Task: estimate the HSE06 hybrid DFT result for the Si$_{\mathrm{Ga}}$-V$_{\mathrm{As}}$ complex in GaAs (gallium arsenide) (lowest-energy configuration for each charge state).
Answer: formation energy relative to the unstrained crystal at -1.5% hydrostatic volume strain, defect charge 0 -125 meV, formation energy relative to the unstrained crystal at +1.5% hydrostatic volume strain, defect charge 0 107 meV, E$_{f}$(ε) − E$_{f}$(0) for charge state q = 0, biaxial strain ε = -2% in the (001) plane, most favorable orientation -449 meV, E$_{f}$(ε) − E$_{f}$(0) for charge state q = 0, biaxial strain ε = +2% in the (001) plane, most favorable orientation 50 meV, ΔE$_{form}$ (-1% strain, uniaxial stress ∥ [110], q = 0, most stable orientation) -170 meV and ΔE$_{form}$ (+1% strain, uniaxial stress ∥ [110], q = 0, most stable orientation) -10 meV

Task: estimate the HSE06 hybrid DFT result for the In$_{\mathrm{Ge}}$-F$_{\mathrm{i}}$ complex in Ge (germanium) (lowest-energy configuration for each charge state) (remark: the pair may not be bound).
Answer: ΔE$_{form}$ at ε$_{vol}$ = -1.5% (hydrostatic), q = -2, E$_{F}$ at VBM 133 meV, ΔE$_{form}$ at ε$_{vol}$ = +1.5% (hydrostatic), q = -2, E$_{F}$ at VBM -130 meV, change in defect formation energy at -2% biaxial strain in the (001) plane, most favorable orientation, charge state -2, Fermi level at the VBM 28 meV, E$_{form}$(ε = -1%) − E$_{form}$(ε = 0), uniaxial σ ∥ [110], q = -2, E$_{F}$ = E$_{V}$, lowest-energy orientation -86 meV and E$_{form}$(ε = +1%) − E$_{form}$(ε = 0), uniaxial σ ∥ [110], q = -2, E$_{F}$ = E$_{V}$, lowest-energy orientation -149 meV